DFT results

With DFT (r2SCAN), we obtain for a sheet of TiSnTaS6 (remark: doubtful) a vacuum work function of 5.7 eV. With RPBE+U, we obtain for a free-standing 2D crystal of Fe1 I2 O2 Sr2 a vacuum work function of 3.8 eV. Calculations on a sheet of Ge2P2Te (-1.2% biaxial strain in its plane) with PW91 yield a vacuum work function of 5.0 eV. With DFT-PBE, we obtain for a free-standing 2D crystal of S2 Se2 V1 W1 (at the lattice parameters of NbWS2Se2) (remark: doubtful) a vacuum work function of 5.4 eV. With HSEsol, we obtain for a sheet of Si (remark: doubtful) a vacuum work function of 4.7 eV. With DFT-PBEsol, we obtain for a sheet of WMoS6 (remark: doubtful) a vacuum work function of 5.4 eV. Calculations on a sheet of Ti2Sn2WSe10 with revPBE yield a vacuum work function of 5.2 eV. Calculations on a free-standing 2D crystal of Cd2 Ge1 S4 Sn1 (at the lattice parameters of Pb2SnGeS4) with DFT-PBE (remark: doubtful) yield a vacuum work function of 4.4 eV. Calculations on a free-standing 2D crystal of Pb1 Se2 Sn1 Te1 with optB86b-vdW (remark: doubtful) yield a vacuum work function of 5.5 eV. Calculations on a free-standing 2D crystal of niobium diselenide with DFT (r2SCAN) yield a vacuum work function of 5.7 eV. With DFT (r2SCAN), we obtain for a free-standing 2D crystal of Fe1 Se4 Ta1 (uniaxial strain ε_xx = +2.4%, x ∥ shortest lattice vector) a vacuum work function of 5.1 eV. With DFT-PBE, we obtain for a sheet of GeSSe (-3% biaxial strain in its plane) (remark: doubtful) a vacuum work function of 5.6 eV. With DFT-PBE, we obtain for a free-standing 2D crystal of Mo1 S4 Ta1 a vacuum work function of 5.9 eV. Calculations on a sheet of WReS4 (+2% uniaxial strain along a shortest lattice vector, other dimensions held) with DFT-PBEsol yield a vacuum work function of 4.3 eV. Calculations on a free-standing 2D crystal of Hf2 Se3 Te3 Ti1 (in-plane strain: +1.5%, biaxial) with DFT-PBEsol yield a vacuum work function of 5.0 eV. Calculations on a free-standing 2D crystal of Re1 Se4 W1 with WC yield a vacuum work function of 4.3 eV. Calculations on a free-standing 2D crystal of Ge1 Sb2 Se4 (+2% in-plane uniaxial strain perpendicular to the shortest lattice vector) with DFT (LDA) (remark: doubtful) yield a vacuum work function of 5.0 eV. With DFT (r2SCAN), we obtain for a free-standing 2D crystal of molybdenum disulphide (in-plane strain: -1%, biaxial) a vacuum work function of 5.9 eV. With DFT-PBEsol, we obtain for a sheet of VNi3Te8 (remark: not the ground state) a vacuum work function of 4.5 eV. With DFT (r2SCAN), we obtain for a free-standing 2D crystal of Se4 Sn1 Zr1 (in-plane strain: -0.75%, biaxial) a vacuum work function of 6.1 eV. Calculations on a free-standing 2D crystal of Se2 Sn1 Te2 Zr1 with DFT (r2SCAN) (remark: doubtful) yield a vacuum work function of 5.7 eV. Calculations on a free-standing 2D crystal of Se1 Te1 Zr1 (+2% in-plane uniaxial strain perpendicular to the shortest lattice vector) with WC (remark: doubtful) yield a vacuum work function of 4.9 eV. With revPBE, we obtain for a free-standing 2D crystal of nickel(II) selenide a vacuum work function of 4.5 eV. With DFT (LDA), we obtain for a free-standing 2D crystal of Cr1 P1 Te4 a vacuum work function of 5.0 eV. With LDA+SOC, we obtain for a sheet of TaWTe4 (+2% biaxial strain in its plane) a vacuum work function of 5.1 eV. Calculations on a sheet of SbPbPCl with BLYP (remark: doubtful) yield a vacuum work function of 3.4 eV. Calculations on a free-standing 2D crystal of Mo1 Re1 Se4 (in-plane strain: +3%, biaxial) with DFT-PBEsol yield a vacuum work function of 4.3 eV. Calculations on a free-standing 2D crystal of S2 Se2 Sn1 Ti1 with DFT-PBE yield a vacuum work function of 6.0 eV. With DFT (LDA), we obtain for a free-standing 2D crystal of Se3 Te1 Ti1 W1 (remark: doubtful) a vacuum work function of 5.7 eV. With r2SCAN+rVV10, we obtain for a free-standing 2D crystal of Pb1 S6 Ti1 V1 (remark: doubtful) a vacuum work function of 6.4 eV. With DFT-PBE, we obtain for a sheet of HfSeTe a vacuum work function of 4.8 eV. Calculations on a sheet of HfMoS4 with DFT (r2SCAN) yield a vacuum work function of 6.3 eV.